Computed values

Formula & Symmetry & Method & Remark & Result & measured \\
\hline
triclinic K$_2$Cr$_2$O$_7$ & - & r2SCAN meta-GGA & - & NN Cr–O separation 1.60 Å; NN K–O separation 2.69 Å & - \\
orthorhombic La$_8$RhAl$_2$ & Immm & r2SCAN meta-GGA & - & free-carrier plasma frequency 2.47 eV; v$_F$,rms 2.63 ×10⁵ m/s; ρλ 23.4 ×10⁻¹⁶ Ω m²; plasma frequency along the direction where it is lowest 2.39 eV; plasma frequency along the direction where it is highest 2.59 eV; best-axis ρλ 21.4 ×10⁻¹⁶ Ω m² & - \\
tetragonal GdFe$_2$Si$_2$ & I4/mmm & r2SCAN meta-GGA & - & Gd atomic magnetic moment μ(Gd) 7.08 Bohr magnetons; Fe atomic magnetic moment μ(Fe) 2.56 Bohr magnetons; Si atomic magnetic moment μ(Si) -0.09 Bohr magnetons & - \\
tetragonal MnCo$_4$ & I4/m & r2SCAN meta-GGA & - & N_3d(E$_F$) of Mn in states/(eV·Mn atom) 0.41; N_3d(E$_F$) of Co in states/(eV·Co atom) 0.61 & - \\
hexagonal Mg$_2$Mo$_3$O$_8$ & P6$_3$mc & r2SCAN+U & - & m* of holes parallel to the (001) plane 14 m_e; effective hole mass along the crystallographic c axis 38 m_e & - \\
monoclinic C$_{12}$H$_{13}$NO$_3$ & P2$_1$ & r2SCAN+rVV10 & - & carbon 2p occupation number per atom 2.7; occupied C 2p band center relative to the valence band maximum -4.51 eV; hydrogen 1s occupation number per atom 0.7; occupied H 1s band center relative to the valence band maximum -4.86 eV; oxygen 2p occupation number per atom 4.5; occupied O 2p band center relative to the valence band maximum -3.41 eV & - \\
orthorhombic CaO & Cmcm & r2SCAN shifted to the HSE06 gap & - & refractive index in the long-wavelength limit 1.80; ε$_∞$ 3.24; real refractive index (589 nm) 1.83; optical anisotropy Δn in the long-wavelength limit 0.013; double refraction for 589 nm light 0.014; Abbe value 37 & CaO (Fm-3m): electronic permittivity 3.27; CaO (NaCl type, Fm-3m): refractive index 1.84 (average over various wavelengths) \\
monoclinic KSb$_3$O$_5$ & P2$_1$/c & r2SCAN meta-GGA & - & oxygen 2p occupation number per atom 5.0; occupied O 2p band center relative to the valence band maximum -2.94 eV & - \\
tetragonal YGa$_2$Sn & P4/mmm & r2SCAN meta-GGA & - & C$_{abs}$/V of a small sphere in water (400–700 nm) 11 μm²/μm³; C$_{abs}$/V of a small sphere in water (700–1350 nm) 3.3 μm²/μm³ & - \\
monoclinic Ag$_8$Ga$_2$Al$_3$ & C2/m & r2SCAN meta-GGA & - & NN Ag–Al separation 2.53 Å; NN Ag–Ga separation 2.58 Å & - \\
monoclinic Mg$_4$Rh$_2$In$_3$ & C2/m & r2SCAN meta-GGA & - & elastic modulus c$_{46}$ -12.1 GPa & - \\
RhCuAgZn & F-43m & r2SCAN meta-GGA & - & free-carrier plasma frequency 5.64 eV; v$_F$,rms 8.43 ×10⁵ m/s; ρλ 13.4 ×10⁻¹⁶ Ω m² & - \\
tetragonal TaIr$_2$ & I4$_1$/amd & r2SCAN meta-GGA & - & elastic shear modulus 148 GPa; Young's modulus 385 GPa; lateral contraction ratio ν 0.30; ρ$_{calc}$ 20.6 g/cm^3; bulk modulus B 324 GPa; universal elastic anisotropy index 0.18 & - \\
Ag3Au2Br8 & P-1 & r2SCAN+rVV10 & - & silver 4d occupation number per atom 9.9; band center ε_4d − E$_F$ of occupied Ag states -2.87 eV; gold 5d occupation number per atom 9.4; band center ε_5d − E$_F$ of occupied Au states -4.33 eV; bromine 4p occupation number per atom 5.4; band center ε_4p − E$_F$ of occupied Br states -3.16 eV & - \\
Sc2I3Cl & C2/m & r2SCAN+rVV10 & - & E$_{form}$ -1.53 eV atom⁻¹ & - \\
trigonal Mg$_6$Ir$_2$Pd & P$\bar{3}$m1 & r2SCAN meta-GGA & metallic, and in good metals electrons carry most of the heat & Pugh's ratio B/G 2.05; longitudinal sound velocity 4.64 km s⁻¹; transverse sound velocity 2.53 km s⁻¹; average acoustic velocity 2.82 km s⁻¹; characteristic Debye temperature Θ 329 K; κ$_{min}$ 0.83 W m-1 K-1 & - \\
CuAu6In2 & P42/mnm & r2SCAN meta-GGA & - & free-carrier plasma frequency 6.69 eV; v$_F$,rms 11.1 ×10⁵ m/s; ρλ 13.1 ×10⁻¹⁶ Ω m²; plasma frequency along the direction where it is lowest 6.67 eV; plasma frequency along the direction where it is highest 6.73 eV; best-axis ρλ 12.9 ×10⁻¹⁶ Ω m² & - \\
monoclinic Pd$_8$Ga$_2$B & C2/m & r2SCAN meta-GGA & - & density of states at the Fermi energy 0.35 per eV per atom & - \\
Ca6Ag5Zn & Cmmm & r2SCAN meta-GGA & - & free-carrier plasma frequency 5.67 eV; v$_F$,rms 6.35 ×10⁵ m/s; ρλ 10.8 ×10⁻¹⁶ Ω m²; plasma frequency along the direction where it is lowest 5.56 eV; plasma frequency along the direction where it is highest 5.75 eV; best-axis ρλ 10.4 ×10⁻¹⁶ Ω m² & - \\
Y3Pt2Si2 & Cmcm & r2SCAN meta-GGA & - & free-carrier plasma frequency 3.08 eV; v$_F$,rms 3.62 ×10⁵ m/s; ρλ 19.8 ×10⁻¹⁶ Ω m²; plasma frequency along the direction where it is lowest 1.75 eV; plasma frequency along the direction where it is highest 4.44 eV; best-axis ρλ 10.0 ×10⁻¹⁶ Ω m² & - \\
monoclinic Mg$_8$Rh$_2$In & C2/m & r2SCAN meta-GGA & - & mean Bader charge on magnesium atoms 1.38 e; mean Bader charge on rhodium atoms -4.15 e; mean Bader charge on indium atoms -2.76 e & - \\
trigonal BaSrCu$_2$P$_2$ & P$\bar{3}$m1 & r2SCAN meta-GGA & - & solar absorptance at zero transmittance 65 %; T$_{vis}$ of a 10 nm film 34 %; width of the hyperbolic region 0.13 eV; average interband dielectric loss factor ε″ over the 800–2500 nm band 1.1 & - \\
CsPbTa6Cl18 & P-31c & r2SCAN meta-GGA & - & Ta-site V$_{zz}$ -21.4 ×10²¹ V/m²; η of the EFG at Ta 0.04; absolute value of eQV_zz/h at the tantalum nucleus 1638 MHz; highest nuclear quadrupole resonance frequency of tantalum 351 MHz & - \\
rhombohedral Ce$_6$SbS$_{12}$ & R$\bar{3}$ & r2SCAN+rVV10 & - & N_5d(E$_F$) of Ce in states/(eV·Ce atom) 0.025; N_4f(E$_F$) of Ce in states/(eV·Ce atom) 3.28; N_5s(E$_F$) of Sb in states/(eV·Sb atom) 0.11; N_5p(E$_F$) of Sb in states/(eV·Sb atom) 0.014; N_3p(E$_F$) of S in states/(eV·S atom) 0.049 & - \\